A neutral aluminum self-interstitial in gallium aluminum nitride (Ga2AlN3) [Cm] (36-atom cell, from the pure elements) was studied in PET-OMat-S (machine-learned potential), where its energy of formation equals 6.36 eV.

Within BLYP+D3, a neutral vacancy on the germanium sublattice in β-germanium(IV) nitride (28-atom cell, Ge-rich) (remark: doubtful: it includes the strain energy of another functional's geometry) is found to have an energy of formation of 7.48 eV.

Within PBEsol, a neutral lithium-on-palladium antisite in Heusler LiPd2Ge (32-atom cell, from the pure elements) is found to have an energy of formation of 0.15 eV.

Within PBEsol, a neutral Cu-on-W antisite in WMoCuAl5 [P4/mmm] (32-atom cell, from the pure elements) is found to have an energy of formation of 0.59 eV.

Within LDA, a neutral vacancy on the antimony sublattice in GeBiSbTe4 [R3m] (28-atom cell, from the pure elements) is found to have an energy of formation of 1.02 eV.

A neutral vacancy on the silicon sublattice (site 1 of 5) in tin silicide (Sn3Si5) [P1] (32-atom cell, Si-rich) was studied in r2SCAN (remark: doubtful: it includes the strain energy of another functional's geometry), where its energy of formation equals 0.31 eV.

A neutral magnesium self-interstitial in magnesium dichloride [P42/mnm] (under -1% of biaxial strain in the (001) plane, 24-atom cell, Mg-rich) was studied in PW91 (remark: doubtful: it includes the strain energy of another functional's geometry), where its energy of formation equals 2.82 eV.

Within PBEsol, a neutral magnesium-on-silicon antisite in chalcopyrite magnesium silicon nitride (32-atom cell, from the pure elements) is found to have an energy of formation of 6.14 eV.